{"compound": "Ho3GaTe2", "space_group": "Immm", "method": "r2SCAN+rVV10", "remark": "without scattering by electrons; metallic, and in good metals electrons carry most of the heat; the lattice part leaves out scattering by electrons, so may be too high", "lattice thermal conductivity along a at 300 K by the Boltzmann equation in r2SCAN [W/(m K)]": 11.89, "lattice thermal conductivity along b at 300 K by the Boltzmann equation in r2SCAN [W/(m K)]": 13.12, "lattice thermal conductivity along c at 300 K by the Boltzmann equation in r2SCAN [W/(m K)]": 10.59, "mean lattice thermal conductivity with one isotope of each element at 300 K by the Boltzmann equation in r2SCAN [W/(m K)]": 11.99, "lattice thermal conductivity in its best direction at 300 K by the Boltzmann equation in r2SCAN [W/(m K)]": 13.12}